Simulation summary

With DD-PBE0 on HSE06 geometries, we obtain for C on O's site in monoclinic ZrO2 (space group P21/c) (charge +3, spin 1/2, on the O site with 3 Zr at a mean 2.09 Å, about C1 symmetry, nucleus: O with 1 C at 1.39 Å and 3 Zr at 2.21 to 2.65 Å, 1.39 Å from the atom with the most spin) an isotropic ¹⁷O hyperfine constant A_iso of -9.71 MHz, an anisotropic part b of the ¹⁷O hyperfine interaction (A∥ = a_iso + 2b) of -15.0 MHz, an eQV_zz/h at the ¹⁷O nucleus of -7.72 MHz and a net unpaired spin inside the atomic Voronoi polyhedron of 0.096 electrons.
With r2SCAN on HSE06 geometries, we obtain for the Va_As-Va_Ga associate in cubic GaAs (charge -1, spin 1/2, about Cs symmetry, nucleus: As with 4 Ga at 2.45 to 2.46 Å, 6.22 Å from the atom with the most spin) (remark: this charge is never the stable one) a quadrupole coupling constant e²qQ/h of ⁷⁵As of -3.50 MHz and a net unpaired spin inside the atomic Voronoi polyhedron of 0.016 electrons.